When RbMgAgTe2 (space group I-4m2, no. 119) (-0.5% uniaxial strain parallel to [001]) is calculated with LDA, the elastic strain energy is 0.094 meV per atom and the uniaxial stress σ (positive in tension) is -0.180 GPa. We ran PET-OMat-S (machine-learned potential) on TiCo2Ge (space group Fm-3m) (-1% biaxial strain in the (110) plane) and found that its elastic strain energy is 2.608 meV per atom and its avg. in-plane stress (+ = tension) is -3.439 GPa. When zinc aluminate spinel (space group Fd-3m, no. 227) ((001) in-plane biaxial strain of -1.5%, no out-of-plane cell relaxation) is calculated with rigid-ion Morse (force field), the elastic strain energy is 6.645 meV per atom and the avg. in-plane stress (+ = tension) is -7.889 GPa. When wurtzite GaP (space group P63mc) (-2.25% biaxial strain in the (11-20) plane) is calculated with PBEsol, the elastic strain energy is 12.71 meV per atom and the avg. in-plane stress (+ = tension) is -4.322 GPa. We ran r²SCAN on MgIn2SeS3 (space group P1, no. 1) (+3.6% axial strain along [100] at fixed cross-section) and found that its elastic strain energy is 4.309 meV per atom and its uniaxial stress σ (positive in tension) is 1.434 GPa. When strontium aluminum niobate (space group Fm-3m, no. 225) (+4.5% uniaxial strain parallel to [111]) is calculated with PET-MAD-S 1.6+D3(BJ) (machine-learned potential), the elastic strain energy is 20.81 meV per atom and the uniaxial stress σ (positive in tension) is 12.48 GPa. We ran SevenNet-l3i5 (machine-learned potential) on PtAu3 (space group C2/m, no. 12) (biaxially strained by +2.4% in the (001) plane) and found that its elastic strain energy is 6.033 meV per atom and its avg. in-plane stress (+ = tension) is 2.105 GPa. When In3Al2P3Sb2 (space group R3m, no. 160) ([11-20], [0001] shear strain component = +2.25%) is calculated with r²SCAN, the elastic strain energy is 1.164 meV per atom and the shear stress component is 0.615 GPa.